According to DFT-r2SCAN, YMgAgAl (F-43m) has a wavelength of the reflectance dip of 550 nm and a dip reflectance of 42 %.

According to DFT-r2SCAN, La6Ru2RhAu (R3) has a wavelength of the reflectance dip of 450 nm and a dip reflectance of 51 %.

At the DFT-r2SCAN level, MgRuGa2 (Cmcm) shows a wavelength of the reflectance dip of 470 nm and a dip reflectance of 42 %.

At the DFT-r2SCAN level, SmMgTl (P-62m) shows a wavelength of the reflectance dip of 390 nm and a dip reflectance of 49 %.